Computed values

Task: estimate the RPBE//r²SCAN+rVV10 result for the ligand transfer F* + CCl4 → Cl* + CFCl3, which hands Cl to a top Hf atom (originally bonded to 5 F and 3 O) on surface-fluorinated monoclinic HfO2(-111) (F coverage: 18.3 atoms/nm²) (A = 1.31 nm² per surface cell) (remark: r2SCAN+rVV10 missed its lab check on barriers; a lower path may exist; other bonds change too; the product has a lower form; the starting site has a lower form; the surface is metastable, as it has a lower form).
Answer: overall activation energy with desorption included, taken as the largest climb from any state to a later one 1.99 eV

Task: estimate the RPBE on rescaled rev-vdW-DF2 geometries result for S migration at Nb(110) (toward the bulk) (1.6 S/nm², most stable site at depth ≤ 2.15 Å → most stable site at 2.15–4.3 Å depth) (remark: not checked against measurements; a host atom moved far off its site).
Answer: overall activation energy (no ZPE) 1.81 eV

Task: estimate the ωB97M-V//r²SCAN+rVV10 result for the ligand transfer F* + HBr → Br* + HF, which hands Br to a top Hf atom (originally bonded to 6 F) on HfF4 (100) surface (A = 1.52 nm² per surface cell) (remark: r2SCAN+rVV10 missed its lab check on barriers; a lower path may exist; a more strongly bound state lies off this path).
Answer: overall activation energy with desorption included, taken as the largest climb from any state to a later one 0.87 eV

Task: estimate the HSE06-D3(BJ)//r²SCAN+rVV10 result for the etch step (*C)3Si• + Cl2(g) → (*C)3SiCl + Cl(g) (the dangling bond taking Cl from Cl2) on 4H-SiC(0001) surface with each topmost Si atom terminated by one H atom (0.98 nm² slab model) (remark: this method missed its lab check on barriers; its electronic state is in doubt; no saddle was found; on the hexagonally stacked one of this polytype's two terraces; semilocal DFT tends to lower or remove radicals' barriers).
Answer: effective barrier (largest energy rise from an earlier to a later state along the pathway, including desorption) 0.24 eV

Task: estimate the RPBE on rescaled rev-vdW-DF2 geometries result for N migration at Mo(100) (toward the bulk) (1.3 N/nm², most stable site at depth ≤ 2.15 Å → most stable site at 2.15–4.3 Å depth) (remark: the same calculation in rev-vdW-DF2 missed its lab check; run without spin, though it may be magnetic).
Answer: overall activation energy (no ZPE) 1.40 eV

Q: What does r²SCAN+rVV10 on rescaled rev-vdW-DF2 geometries give for nitrogen ingress at the Co/Si-terminated (100) face of CoSi (1.3 N/nm², most stable site at depth ≤ 2.15 Å → most stable site at 2.15–4.3 Å depth) (remark: not checked against measurements; the slab may have a lower magnetic state; a lower route may have been missed)?
A: The overall activation energy (no ZPE) is 1.93 eV.

Q: What does RPBE on rescaled rev-vdW-DF2 geometries give for upward diffusion of subsurface nitrogen at the Si/Ti-terminated (0001) facet of Ti5Si3 (initial state: most stable subsurface site down to 2.15 Å, final state: most stable surface site, 2.1 N atoms nm⁻²) (remark: not checked against measurements)?
A: The overall activation energy (no ZPE) is 1.97 eV.

Task: estimate the r²SCAN+rVV10 on rescaled rev-vdW-DF2 geometries result for Si migration at Rh(111) (toward the bulk) (areal density 1.8 Si nm⁻², inward hop from the lowest-energy on-surface site to the lowest-energy site between 2.15 and 4.3 Å deep) (remark: not checked against measurements; the slab may have a lower magnetic state; the saddle leads to a state with a displaced host atom).
Answer: overall activation energy (no ZPE) 3.21 eV

Q: What does rev-vdW-DF2 give for outward diffusion of boron at the Al-terminated γ-TiAl(110) surface (indices of the four-atom cell, 1.5 B atoms/nm², from its most stable site 2.15 to 5 Å deep to that up to 2.15 Å deep) (remark: not checked against measurements; a whole plane shifted sideways, so it may depend on the slab's size)?
A: The overall activation energy (no ZPE) is 1.97 eV, the zero-point energy correction to the barrier is -0.04 eV and the ν0(300 °C) is 1e+13 s⁻¹.

Task: estimate the r²SCAN+rVV10 on rescaled rev-vdW-DF2 geometries result for outward migration of oxygen at the Ru(10-15) stepped surface (O adlayer at 14.8 at./nm² (15 at./cell), only the most weakly held atom starting below the surface, from its energetically preferred site within a depth of 2.15 Å to its preferred surface site) (remark: not checked against measurements; the highest saddle may be that of a move along the surface).
Answer: overall activation energy (no ZPE) 0.73 eV

Task: estimate the r²SCAN+rVV10 result for the ligand transfer F* + Zn(C2H5)2 → C2H5* + ZnF(C2H5), which hands C2H5 to the added Zr atom (originally bonded to 6 F) on β-ZrF4(100) slab with one ZrF4 unit added (A = 1.54 nm² per surface cell) (remark: this method missed its lab check on barriers; a lower path may exist; the product has a lower form).
Answer: overall activation energy with desorption included, taken as the largest climb from any state to a later one 2.45 eV

Task: estimate the BEEF-vdW on rescaled rev-vdW-DF2 geometries result for fluorine ingress at the Ni/Si-terminated (010) face of NiSi (a, b, c labelled so that b < a < c, most weakly bound adatom of the F layer at 5.2 atoms per square nanometre (3 per cell), all other adatoms left adsorbed, from the lowest-energy site no deeper than 2.15 Å to the lowest-energy site between 2.15 and 4.3 Å deep) (remark: not checked against measurements; a host atom moved far off its site; metastable, as a structure with a displaced host atom lies lower; a whole plane shifted sideways, so it may depend on the slab's size).
Answer: overall activation energy (no ZPE) 1.27 eV

Task: estimate the rev-vdW-DF2 result for oxygen ingress at the Al/Ru-terminated (110) face of RuAl (O overlayer of areal density 10.5 nm⁻² (8 atoms per cell), most weakly held atom penetrating from its optimal site no more than 2.15 Å beneath the surface to its optimal site 2.15 to 4.3 Å beneath it, remainder left adsorbed) (remark: not checked against measurements).
Answer: overall activation energy (no ZPE) 1.80 eV, zero-point energy correction to the barrier -0.02 eV and ν0(300 °C) 6.9e+12 s⁻¹

Task: estimate the RPBE//r²SCAN+rVV10 result for the ligand transfer F* + AlCl(CH3)2 → CH3* + AlFCl(CH3), which hands CH3 to a top Sc atom (originally bonded to 6 F) on hexacoordinate site on the (100) face of ScF3 (A = 1.62 nm² per surface cell) (remark: r2SCAN+rVV10 missed its lab check on barriers; a higher saddle may lie on the way; a more strongly bound state lies off this path).
Answer: overall activation energy with desorption included, taken as the largest climb from any state to a later one 1.60 eV

Q: What does BEEF-vdW on rescaled rev-vdW-DF2 geometries give for boron outdiffusion at the copper (110) surface (1.8 × 10¹⁴ B atoms/cm², migration from the most favorable site 2.15–4.3 Å deep to the most favorable one no deeper than 2.15 Å) (remark: not checked against measurements)?
A: The overall activation energy (no ZPE) is 0.44 eV.

Task: estimate the rev-vdW-DF2//r²SCAN+rVV10 result for the etch step *SbH2 + *SbH → *Sb + SbH3(g) (SbH3 forming from SbH2 and a neighbouring SbH; once the site has reacted with 3 HCl) on bare GaSb(110) (1.58 nm² cell) (remark: not checked against measurements; a better way to the gas may need less; a higher saddle may lie on the way; includes a rearrangement after desorption; other bonds change too; the initial surface may have a lower form; the path doesn't form the gaseous product).
Answer: effective barrier (largest energy rise from an earlier to a later state along the pathway, including desorption) 1.36 eV